DFT results

r2SCAN meta-GGA predicts that RbAuC2 (P4/mmm) has a ratio of bulk to shear moduli (K/G) of 2.12, a longitudinal sound velocity of 3.49 km/s, a vt of 1.88 km/s, an average sound speed v_avg of 2.09 km/s, a Debye characteristic temperature of 210 K and a minimum lattice thermal conductivity of 0.46 W/(m·K). r2SCAN meta-GGA gives HfPd6Zn5 (Cmmm) (remark: metallic, and in good metals electrons carry most of the heat) a ratio of bulk to shear moduli (K/G) of 2.91, a longitudinal sound velocity of 4.64 km/s, a vt of 2.25 km/s, an average sound speed v_avg of 2.53 km/s, a Debye characteristic temperature of 308 K and a minimum lattice thermal conductivity of 0.85 W/(m·K).